hydrogenated amorphous silicon, with 10% H (modelled as H12Si108), one CH4 molecule, at one cell's lowest site, centred 2.25 Å from the nearest atom of the undisturbed glass, closest contact H to H 2.07 Å, at rest by r²SCAN+rVV10 (remark: a learned potential made the glass) => harmonic wavenumber of the guest with the glass held still (highest mode) 3130 cm-1, harmonic wavenumber of the guest with the glass held still (2nd highest mode) 3120 cm-1, harmonic wavenumber of the guest with the glass held still (3rd highest mode) 3100 cm-1, harmonic wavenumber of the guest with the glass held still (4th highest mode) 2990 cm-1, harmonic wavenumber of the guest with the glass held still (5th highest mode) 1520 cm-1, harmonic wavenumber of the guest with the glass held still (6th highest mode) 1510 cm-1
monoclinic HfO2(010) between Pt(111) electrodes, Hf atom (bonded to 6 O at 2.04 to 2.36 Å and 1 Pt at 2.73 Å; 2.5 Å into the monoclinic HfO2(010) from the electrode's outer plane) in a stack by r²SCAN ΔSCF (remark: atoms' shifts narrowly missed their lab check; one small model of the interface; the oxide's binding energies are probably too high) => difference of the Hf 4f binding energy from that of gaseous HfF4 (the solid's counted from the Fermi level, and the gas's from the vacuum level) -9.22 eV
gaseous Zr(MeCp), name: (methylcyclopentadienyl)zirconium by binary-encounter-Bethe (BEB) theory on Hartree-Fock orbitals with an ωB97M-V threshold (remark: not checked against measurements; Hartree-Fock's electronic state may differ from DFT's; a ground state's spin is unsure) => total electron-impact ionization cross section at 50 eV 18.9 Å², total electron-impact ionization cross section at 70 eV 19.3 Å², total electron-impact ionization cross section at 100 eV 18.4 Å², total electron-impact ionization cross section at 200 eV 14.2 Å², total electron-impact ionization cross section at 500 eV 8.18 Å², total electron-impact ionization cross section at 1000 eV 4.93 Å²
bcc Mo(110) / AlAu2-terminated P21/m AuAl(101) junction, bottom-up sequence, lattice matching 13:3 (surface cells), largest strain 1.7%, in-plane rotation of close-packed rows 6° per successive crystal by PBEsol (remark: the same calculation in r2SCAN missed its lab check; an idealized interface; a lower structure may exist) => work of adhesion (between the lower Mo and the upper AuAl) 3.18 J/m²
gaseous InH2(OMe)⁻, doublet, anion of: dihydrido(methoxo)indium by ωB97X-D3(BJ) => zero-point energy 1.379 eV, lowest harmonic wavenumber 97 cm-1, highest harmonic wavenumber 2942 cm-1
excess Al atom in non-crystalline W4N, initially placed in the largest voids and relaxed, averaged over sites by RPBE on r²SCAN geometries (remark: not checked against measurements; a learned potential made the glass) => solution energy (against bulk Al) 0.65 eV
reaction Ru(dmbd)(CO)3* → Ru(dmbd)(CO)2* + CO* on Ru(0001) precovered with 7.5 H per nm², 1.59 nm² cell, dmbd: 2,3-dimethylbutadiene by harmonic transition-state theory on optB88-vdW//rev-vdW-DF2 (remark: the same calculation in rev-vdW-DF2 missed its lab check on clean surfaces' barriers; a ligand is bound by another atom than usual; may be too fast, as any rise to the separated fragments isn't counted) => log10 of the forward rate constant in s⁻¹ (200 °C) 11.9, log10 of the forward rate constant in s⁻¹ (300 °C) 12.3, log10 of the forward rate constant in s⁻¹ (400 °C) 12.5
bare Rh(111), S atom (bonded to O and 2 Cl, and to Rh of the surface) of intact adsorbed SOCl2, coverage 1.01 per nm² by PBEsol ΔSCF on r²SCAN+rVV10 geometries (remark: at best metastable, as a reacted form is lower) => core-level S 2p3/2 binding energy (from the Fermi level, calibrated to one measured line) 165.25 eV